Formula & Symmetry & Case & Functional & Instantaneous local moment √⟨m_z²⟩ from DMFT for the frontier bands [μ_B] \\
\hline
CrTi2O6 & P-421m & bands: r2scan, kelvin: 600 & r²SCAN+DMFT on the frontier bands at 600 K & 1.99 \\